DFT results

Within RPBE, a single Al adatom at an Mg-substituted A-type step of Al(111), with every second edge atom replaced by Mg (remark: the adatom is metastable, as it's lower once it enters or rearranges the surface; the added element's arrangement is assumed) is found to have an E<sub>step</sub> − E<sub>terrace</sub> (adatom at the lower step edge) of -0.565 eV.

a single Fe adatom at an A step (with a square microfacet) of Ag(111) was studied in RPBE, where its E<sub>step</sub> − E<sub>terrace</sub> (adatom at the lower step edge) equals -0.511 eV.